Formula, Space group, Case, Method, Remark, Result
AgPd2Zn, "P4/mmm, tetragonal", input structure in space group P4/mmm, r²SCAN, -, density of states within about 0.2 eV of the Fermi energy 0.232 states/eV per atom; Hill shear modulus 46.23 GPa; Hill Young's modulus E_H 125.4 GPa; energy per atom referenced to the Fm-3m structure -59.55 meV atom⁻¹; VRH Poisson's ratio 0.356; longitudinal sound speed in the polycrystalline material 4.396 km s⁻¹
lanthanum tantalate, "Cmc21, orthorhombic", [001]–[100] shear strain: +2.25%, SevenNet-l3i5+D3(BJ) (machine-learned potential), -, strain energy per atom 1.963 meV atom⁻¹; stress in shear 2.039 GPa
C13H11Br2N2Sb, Cm, +1.6% biaxial strain in the (001) plane, PBEsol, -, strain energy per atom 0.191 meV atom⁻¹; mean in-plane stress σ_∥ (positive = tensile) 0.114 GPa
CuSn2Sb3, Cm, -0.5% biaxial strain in the (001) plane, PET-OMat-S (machine-learned potential), -, average volume per atom 32 Å³ per atom
Cr4ZrSe8, "P-3m1, trigonal", -, SevenNet-l3i5 (machine-learned potential), -, elastic stiffness coefficient c44 30.12 GPa; VRH Poisson's ratio 0.268; longitudinal sound speed in the polycrystalline material 4.001 km s⁻¹; transverse wave speed c_T in a polycrystalline solid 2.253 km s⁻¹; Debye temperature from elastic constants 269.4 K
MgCd5Se2Te4, "P3m1, trigonal", -, PBEsol, -, unit cell dimension a 4.476 Å; c lattice constant 21.96 Å; density ρ 5.468 g/cc; nearest-neighbor distance averaged over all atoms 2.720 Å
CoRhNi10, I4/mmm, -, PBEsol, -, total magnetic moment per atom 0.7 μB per atom
AgNaTa2O6, Amm2, -, r2SCAN+rVV10, -, E_form -2.6 eV/atom
Pb6S5Se, "C2/m, monoclinic", "+1.6% strain along [100], no Poisson relaxation", HSE06, -, nearest-neighbor distance averaged over all atoms 2.989 Å; min. Se–1NN distance 3.055 Å; longest center-to-vertex distance in the Se coordination polyhedron 3.089 Å
FePtPd3Mn3, Pmm2, -, GAM, not the ground state, total magnetic moment per atom 2.1 μB per atom
TiRuSi, "Pnma, orthorhombic", uniaxially strained by +1% along [010], mBEEF, "doubtful: the average over energy may be far from the value at the Fermi level itself, and can even change the other way", density of states within about 0.4 eV of the Fermi energy 0.426 states/eV per atom
Sc3Au2Zn2Ge2, "Cm, monoclinic", -, r²SCAN, -, average distance from the Ge site to its first coordination shell 2.891 Å
ScCr4C4, I4/m, -, PBEsol, -, E_form -0.3 eV/atom
FeIr6Cu, "P4/mmm, tetragonal", -, r2SCAN+SOC, -, density of states within about 0.2 eV of the Fermi energy 1.020 states/eV per atom; maximum local spin moment 3.149 Bohr magnetons; maximum absolute m_orb over all atomic sites 0.092 Bohr magnetons
Hg2Zn5S7, "I-4m2, tetragonal", -1% (001) biaxial strain, HSE06, -, average volume per atom 21 Å³ per atom
SmNiRuGe2, "I-4m2, tetragonal", -, PBEsol, -, density ρ 8.888 g/cc; nearest-neighbor distance averaged over all atoms 2.542 Å; unit cell dimension a 4.019 Å; c lattice constant 10.53 Å; Sm-site bond length averaged over the 16 nearest neighbours 3.226 Å